Calculated properties

According to PBEsol+DMFT, Ni2In-type dicobalt germanide has a largest local d moment surviving at long times in the paramagnet of 0.393 Bohr magnetons, a maximum instantaneous local moment of a d shell of 1.458 Bohr magnetons and a quasiparticle mass renormalization of 1.616.
According to PBEsol+DMFT, Co3PtCu in R3m has a largest local d moment surviving at long times in the paramagnet of 1.360 Bohr magnetons, a maximum instantaneous local moment of a d shell of 1.799 Bohr magnetons and a quasiparticle mass renormalization of 3.265.
At the PBEsol+DMFT level, AgCoNi2 in Imm2 shows a largest local d moment surviving at long times in the paramagnet of 1.372 Bohr magnetons, a maximum instantaneous local moment of a d shell of 1.763 Bohr magnetons and a quasiparticle mass renormalization of 3.326.
According to PBEsol+DMFT, MoPt2Te6 in C2/m has a largest local d moment surviving at long times in the paramagnet of 2.398 Bohr magnetons and a maximum instantaneous local moment of a d shell of 2.793 Bohr magnetons.
At the PBEsol+DMFT level, Sr2RuFeO6 in C2/m (-1% uniaxial strain along [100]) shows a largest local d moment surviving at long times in the paramagnet of 4.592 Bohr magnetons and a maximum instantaneous local moment of a d shell of 4.632 Bohr magnetons.
At the PBEsol+DMFT level, ZrMo2Se8 in P-3m1 shows a largest local d moment surviving at long times in the paramagnet of 0.000 Bohr magnetons and a maximum instantaneous local moment of a d shell of 1.756 Bohr magnetons.
According to PBEsol+DMFT, AgPd4Sn in F-43m (on the lattice of AgCu4Sn) has a largest local d moment surviving at long times in the paramagnet of 0.032 Bohr magnetons, a maximum instantaneous local moment of a d shell of 0.677 Bohr magnetons and a quasiparticle mass renormalization of 1.042.
According to PBEsol+DMFT, Nb3VAs4Te4 in C2 (at 6 GPa) has a largest local d moment surviving at long times in the paramagnet of 1.474 Bohr magnetons and a maximum instantaneous local moment of a d shell of 2.285 Bohr magnetons.
According to PBEsol+DMFT, MnAgCu2 in R-3m (at 10 GPa) has a largest local d moment surviving at long times in the paramagnet of 3.576 Bohr magnetons and a maximum instantaneous local moment of a d shell of 3.694 Bohr magnetons.
According to PBEsol+DMFT, CoCu2AuIn2 in P-4m2 has a largest local d moment surviving at long times in the paramagnet of 0.570 Bohr magnetons, a maximum instantaneous local moment of a d shell of 1.505 Bohr magnetons and a quasiparticle mass renormalization of 1.667.
According to PBEsol+DMFT, NiSb4Te7 in P-3m1 has a largest local d moment surviving at long times in the paramagnet of 0.527 Bohr magnetons, a maximum instantaneous local moment of a d shell of 1.025 Bohr magnetons and a quasiparticle mass renormalization of 1.620.
At the PBEsol+DMFT level, Mn3S2Te in P63mc (on the lattice of Mg3S2Te) shows a largest local d moment surviving at long times in the paramagnet of 4.829 Bohr magnetons and a maximum instantaneous local moment of a d shell of 4.846 Bohr magnetons.
According to PBEsol+DMFT, Mo (molybdenum) (-1.5% biaxial strain in the (111) plane) has a largest local d moment surviving at long times in the paramagnet of 0.029 Bohr magnetons, a maximum instantaneous local moment of a d shell of 1.746 Bohr magnetons and a quasiparticle mass renormalization of 1.099.
According to PBEsol+DMFT, W2MoSe4Te2 in P3m1 has a largest local d moment surviving at long times in the paramagnet of 0.000 Bohr magnetons and a maximum instantaneous local moment of a d shell of 1.765 Bohr magnetons.
At the PBEsol+DMFT level, HfNb3Co8Ru4 in Pm-3m shows a largest local d moment surviving at long times in the paramagnet of 0.831 Bohr magnetons, a maximum instantaneous local moment of a d shell of 1.737 Bohr magnetons and a quasiparticle mass renormalization of 2.185.
At the PBEsol+DMFT level, Sr2Fe2BiAsN in Cm shows a largest local d moment surviving at long times in the paramagnet of 0.957 Bohr magnetons, a maximum instantaneous local moment of a d shell of 2.067 Bohr magnetons and a quasiparticle mass renormalization of 1.943.
According to PBEsol+DMFT, HfFeIr2Co2Ga2 in P-4m2 has a largest local d moment surviving at long times in the paramagnet of 2.511 Bohr magnetons and a maximum instantaneous local moment of a d shell of 2.737 Bohr magnetons.
According to PBEsol+DMFT, Rb2LiCrI6 in P-3m1 has a largest local d moment surviving at long times in the paramagnet of 3.373 Bohr magnetons and a maximum instantaneous local moment of a d shell of 3.554 Bohr magnetons.
At the PBEsol+DMFT level, BaCaMnO4 in I4mm shows a largest local d moment surviving at long times in the paramagnet of 2.928 Bohr magnetons and a maximum instantaneous local moment of a d shell of 3.134 Bohr magnetons.
At the PBEsol+DMFT level, NaAgBaCoV2O8 in P3m1 shows a largest local d moment surviving at long times in the paramagnet of 2.783 Bohr magnetons and a maximum instantaneous local moment of a d shell of 2.833 Bohr magnetons.
According to PBEsol+DMFT, In5MnPt6 in Immm has a largest local d moment surviving at long times in the paramagnet of 4.016 Bohr magnetons and a maximum instantaneous local moment of a d shell of 4.104 Bohr magnetons.
According to PBEsol+DMFT, Ca3Mn2CoRu3Sb6 in F222 has a largest local d moment surviving at long times in the paramagnet of 2.976 Bohr magnetons and a maximum instantaneous local moment of a d shell of 3.240 Bohr magnetons.
According to PBEsol+DMFT, AgCo4NiGa2 in R-3m has a largest local d moment surviving at long times in the paramagnet of 0.643 Bohr magnetons, a maximum instantaneous local moment of a d shell of 1.516 Bohr magnetons and a quasiparticle mass renormalization of 2.132.
At the PBEsol+DMFT level, Ca2MgRhO6 in R-3 (on the lattice of Sr2MgRhO6) shows a largest local d moment surviving at long times in the paramagnet of 1.680 Bohr magnetons and a maximum instantaneous local moment of a d shell of 2.168 Bohr magnetons.